{"compound": "Ti2V5W5Cd6", "space_group": "P4mm", "method": "r2SCAN meta-GGA", "density [g/cm³]": 10.61, "energy above competing phases [meV/atom]": 28, "cohesive energy [eV/atom]": 4.42, "states at Fermi level [per eV per atom]": 0.60}
{"compound": "TbHSe", "space_group": "P-6m2", "method": "r2SCAN meta-GGA", "density [g/cm³]": 7.89, "energy above competing phases [meV/atom]": -105}
{"compound": "Hf3MnCu3Be2", "space_group": "P-62m", "method": "DFT (PBEsol)", "density [g/cm³]": 10.51, "energy above competing phases [meV/atom]": 171, "states at Fermi level [per eV per atom]": 0.91}
{"compound": "Nb2Si", "space_group": "I4/mcm", "method": "r2SCAN meta-GGA", "density [g/cm³]": 7.26, "energy above competing phases [meV/atom]": 25, "cohesive energy [eV/atom]": 6.47, "states at Fermi level [per eV per atom]": 0.60}